Simulation summary

Within DFT-r2SCAN, Sr3LaIn2 (space group Pmc21) (remark: metallic, and in good metals electrons carry most of the heat) is found to have a bulk modulus divided by modulus of rigidity of 1.97, a longitudinal sound velocity of 3.01 km/s, a transverse sound velocity of 1.66 km/s, a mean sound speed of 1.85 km/s, a θD of 165 K and a theoretical minimum κL of 0.32 W/(m K). Within DFT-r2SCAN, K2BaSb2O7 (space group I4/mmm) is found to have a Ba quadrupolar coupling magnitude of 9.83 MHz, a highest NQR transition frequency for Ba of 4.91 MHz, an antimony electric field gradient (Vzz) of -14.4 ×10²¹ V/m², an antimony electric field gradient (EFG) asymmetry parameter of 0.00, a Sb quadrupolar coupling magnitude of 189 MHz and a highest NQR transition frequency for Sb of 56.8 MHz. Within r2SCAN+rVV10, KAmSiSe4 (space group P21) is found to have a ΔEf of -1.29 eV/atom. Li3V2(HPO4)2(PO4)2 (space group P1) was studied in DFT-HSE06, where its size of the largest magnetic moment inside any vanadium atomic sphere equals 1.54 μB. Ra2BiTaO6 (space group R-3) was studied in r2SCAN shifted to the HSE06 gap + SOC, where its no(589 nm) equals 2.35 and its index of refraction for c-polarized light (589 nm) equals 2.34. CaAu6Zn6 (space group Immm) was studied in DFT-r2SCAN, where its computed electronic band gap Eg with SOC included equals 0.00 eV. Within r2SCAN+U+rVV10, Rb2CrI6 (space group Fm-3m) is found to have a per-atom electron population of the occupied Rb(4p) states of 6.0, a normalized first moment of the occupied Rb 4p projected density of states about EF of -10.19 eV, a per-atom electron population of the occupied Cr(3d) states of 4.7, a normalized first moment of the occupied Cr 3d projected density of states about EF of -2.11 eV, a per-atom electron population of the occupied I(5p) states of 5.4 and a normalized first moment of the occupied I 5p projected density of states about EF of -1.53 eV. Ba2CuN2 (space group I4/mmm) was studied in DFT-r2SCAN, where its CIELAB lightness L* equals 47, its CIELAB a* equals -1, its color parameter b* equals -4 and its chroma C* equals 4. CrGeOS (space group Amm2) was studied in r2SCAN+rVV10, where its C11 equals 201 GPa, its C12 equals 17.5 GPa, its C13 equals 8.0 GPa, its C22 equals 120 GPa, its C23 equals 7.5 GPa and its C33 equals 75.9 GPa. ScAu2Zn (space group P4/mmm) was studied in DFT-r2SCAN, where its unscreened plasma energy of the conduction electrons equals 6.12 eV, its smallest principal value of unscreened ħω_p equals 5.48 eV, its lowest plasmon excitation energy equals 11.87 eV, its −ε1/ε2 at 633 nm equals 0.48, its solar energy absorption of an opaque layer equals 34 % and its T_lum (film thickness 10 nm) equals 31 %. Within r2SCAN+U+rVV10, KCaCrBr6 (space group P-31c) is found to have a mean Cr spin moment together with the spin it induces in its surroundings of 3 μB. C4H6ClN3Zn (space group P21/c) was studied in r2SCAN+rVV10 shifted to the HSE06 gap, where its real part of the refractive index at 589 nm with the electric field 38° off the a axis equals 1.64, its refractive index at 589 nm for light polarized along b equals 1.67 and its RI at 589 nm (47° from the c axis) equals 1.75.